r2SCAN+rVV10 with HSE06 band edges gives Fdd2 Sr3P4(010) on Pmn21 Cu3AsS4(010) a barrier height for holes going from the film to the substrate of 0.0370 eV and a barrier height for electrons going from the substrate to the film of 0.568 eV.
r2SCAN+rVV10 gives Hf₃Si₂ (P4/mbm) an interfacial adhesion work with MgO(001) computed using r2SCAN+rVV10 of 1.64 J m⁻².
r2SCAN+rVV10 with HSE06 band edges gives a film of rock-salt MgO(100) on cubic SrTe(100) a barrier height for holes going from the film to the substrate of -2.35 eV and a barrier height for electrons going from the substrate to the film of 2.14 eV.
r2SCAN+rVV10 with HSE06 band edges gives HfS₃/phosphorene bilayer a barrier height for electrons going from the bottom layer to the top layer of -0.811 eV.
r2SCAN+rVV10 with HSE06 band edges gives a film of cubic CdTe(110) on trigonal HfSe₂(0001) a barrier height for holes going from the film to the substrate of 0.373 eV and a barrier height for electrons going from the substrate to the film of 0.666 eV.
r2SCAN+rVV10 predicts that Pmn21 Cu2MgSiS4(010) on I-42d CuPN2(110) has a work of separation of 0.762 J m⁻², a shortest distance across the interface of 1.95 Å and an interface dipole of -0.0529 eV.
r2SCAN+rVV10 predicts that Fd-3m NdPt2(111) on P3121 GeO2(10-10) has a shortest distance across the interface of 2.32 Å.
DD-RSH-CAM with spin-orbit coupling predicts that In2Si2O7 (P21/c) has a calculated energy gap of 6.5 eV.
r2SCAN+rVV10 predicts that hexagonal Ti₂InN(0001) grown on rhombohedral Bi₂Se₃(0001), fit 2 has a shortest distance across the interface of 2.48 Å and an interface dipole of 0.0882 eV.
r2SCAN+rVV10 predicts that monoclinic Ni₃Sn₄(001) grown on L10 MnPt(001) has a shortest distance across the interface of 2.61 Å.
r2SCAN+rVV10 with HSE06 band edges gives Ag(001) on Sr-ended SrSnO3(010) (orthorhombic perovskite structure) an n-type barrier height of 0.805 eV.
r2SCAN+rVV10 with HSE06 band edges predicts that a film of trigonal BaMg₂As₂(101̄1) on SiC(100) (F4̄3m), fit 2 has a barrier height for holes going from the film to the substrate of -0.266 eV and a barrier height for electrons going from the substrate to the film of -0.917 eV.